DFT results

With r²SCAN + one-dimensional multiphonon theory with HSE06 coupling, we obtain for hafnium-site molybdenum in monoclinic hafnium dioxide (P2₁/c) (net spin moment: 0 μB for charge +2, 1 μB for charge +1) (remark: the host also self-traps holes; other routes probably dominate; depends on where the coupling is taken; such values missed their lab check badly, and real capture can be far faster) a direct non-radiative multiphonon capture cross-section for holes at 300 K, defect initially in charge state +1 of 2.9e-21 cm².
With DD-r²SCAN + one-dimensional multiphonon theory with HSE06 coupling, we obtain for the complex formed by silicon-site germanium and a nitrogen monovacancy in beta-trisilicon tetranitride (P6₃/m) (N site surrounded by 3 Si atoms averaging 1.73 Å away, m_tot(q = +1) = 0 μB, m_tot(q = 0) = 1 μB, q = +1 not in its ground-state configuration) (remark: from an extrapolated curve; other routes probably dominate; depends on where the coupling is taken; such values missed their lab check badly, and real capture can be far faster) a σn (direct multiphonon, 300 K, q = +1) of 1.2e-24 cm².
Calculations on Co on Si's site in 4H-SiC (P63mc) (on the hexagonal site of Si, net spin 0 μB at charge +1 and 1 μB at charge 0) with HSE06 + one-dimensional multiphonon theory (remark: a lower electronic state was found; other routes probably dominate; such values missed their lab check badly, and real capture can be far faster) yield a direct non-radiative multiphonon capture cross-section for holes at 300 K, defect initially in charge state 0 of 2.8e-19 cm², a direct non-radiative multiphonon capture cross-section for holes at 150 K, defect initially in charge state 0 of 3.3e-19 cm², a direct non-radiative multiphonon capture cross-section for holes at 450 K, defect initially in charge state 0 of 2.8e-19 cm², a nonradiative hole capture coefficient at 300 K, direct multiphonon emission, for a centre initially in charge state 0 of 2.5e-12 cm³/s and a thermal activation energy of σp near 300 K, hole capture by the defect in charge state 0 of 0.00 eV.
Calculations on indium-site chromium in c-indium sesquioxide (In site surrounded by 6 O atoms averaging 2.19 Å away, m_tot(q = +1) = 2 μB, m_tot(q = 0) = 3 μB, q = 0 not in its ground-state configuration) with HISS + one-dimensional multiphonon theory with HSE06 coupling (remark: other routes probably dominate; such values missed their lab check badly, and real capture can be far faster) yield a σn (direct multiphonon, 300 K, q = +1) of 4.9e-18 cm².
Calculations on the complex formed by a substitutional platinum atom and sodium in an interstitial position in c-elemental silicon (net spin moment: 1 μB for charge +2, 0 μB for charge +1) with HISS + one-dimensional multiphonon theory with HSE06 coupling (remark: the spin is unsure; the pair isn't bound at some charges; the carrier changes its orbital on the way; such values missed their lab check badly, and real capture can be far faster) yield a direct non-radiative multiphonon capture cross-section for holes at 300 K, defect initially in charge state +1 of 4.6e-16 cm².
Calculations on Re on Ga's site in wurtzite GaN (P63mc) (net spin 1 μB at charge +1 and 0 μB at charge 0) with r²SCAN + one-dimensional multiphonon theory with HSE06 coupling (remark: one charge would lose its carrier to a band; other routes probably dominate; such values missed their lab check badly, and real capture can be far faster) yield a σn (direct multiphonon, 300 K, q = +1) of 6.3e-21 cm².
Calculations on an arsenic monovacancy in zinc-blende gallium(III) arsenide (net spin moment: 0 μB for charge +3, 1 μB for charge +2) with HISS + one-dimensional multiphonon theory with HSE06 coupling (remark: one charge is never the lowest (negative U); depends on where the coupling is taken; such values missed their lab check badly, and real capture can be far faster) yield a direct non-radiative multiphonon capture cross-section for holes at 300 K, defect initially in charge state +2 of 3.8e-18 cm².
With DD-r²SCAN + one-dimensional multiphonon theory with HSE06 coupling, we obtain for Y on Hf's site in HfZrO4 (Pc) (net spin 1 μB at charge 0 and 0 μB at charge -1) (remark: the same atoms are lower as another defect; the host also self-traps holes; from an extrapolated curve; near or past the s-wave limit, so it only shows fast capture; such values missed their lab check badly, and real capture can be far faster) a direct non-radiative multiphonon capture cross-section for holes at 300 K, defect initially in charge state -1 of 5.2e-13 cm².
With DD-r²SCAN + one-dimensional multiphonon theory with HSE06 coupling, we obtain for oxygen-site sulfur in m-zirconium oxide (O site surrounded by 3 Zr atoms averaging 2.09 Å away, m_tot(q = +5) = 1 μB, m_tot(q = +4) = 0 μB, q = +4 not in its ground-state configuration) (remark: it has rearranged away from the named sites; one charge is never the lowest (negative U); an unsure charge correction; the host also self-traps holes; the repulsion is overstated; such values missed their lab check badly, and real capture can be far faster) a direct non-radiative multiphonon capture cross-section for holes at 300 K, defect initially in charge state +4 of 1e-24 cm².
With HSE06 + one-dimensional multiphonon theory, we obtain for Pd on Zn's site in wurtzite ZnO (P63mc) (net spin 2 μB at charge +2 and 3 μB at charge +1) (remark: a lower electronic state was found; one vibration describes it poorly; other routes probably dominate; such values missed their lab check badly, and real capture can be far faster) a σn (direct multiphonon, 300 K, q = +2) of 3.4e-17 cm², a σn (direct multiphonon, 150 K, q = +2) of 2.5e-17 cm², a σn (direct multiphonon, 450 K, q = +2) of 5.9e-17 cm², a direct multiphonon electron capture coefficient at 300 K for the defect in charge state +2 of 8.1e-10 cm³/s and an activation energy of the electron capture cross-section near 300 K, charge state +2 of 0.03 eV.
With HSE06 + one-dimensional multiphonon theory, we obtain for carbon in an interstitial position in wurtzite aluminium nitride (net spin moment: 1 μB for charge +1, 2 μB for charge 0) (remark: the spin is unsure; other routes probably dominate; such values missed their lab check badly, and real capture can be far faster) a σn (direct multiphonon, 300 K, q = +1) of 5.3e-21 cm², a σn (direct multiphonon, 150 K, q = +1) of 4.9e-21 cm², a σn (direct multiphonon, 450 K, q = +1) of 1.2e-20 cm², a direct multiphonon electron capture coefficient at 300 K for the defect in charge state +1 of 1.1e-13 cm³/s and an activation energy of the electron capture cross-section near 300 K, charge state +1 of 0.03 eV.
With HISS + one-dimensional multiphonon theory with HSE06 coupling, we obtain for gallium-site nickel in monoclinic gallia (Ga site, CN = 6 (O), d_avg = 2.00 Å, M = 1 μB (q = 0), 2 μB (q = -1)) (remark: a lower electronic state was found; the host also self-traps holes; from an extrapolated curve; other routes probably dominate; such values missed their lab check badly, and real capture can be far faster) a direct non-radiative multiphonon capture cross-section for holes at 300 K, defect initially in charge state -1 of 1.8e-15 cm².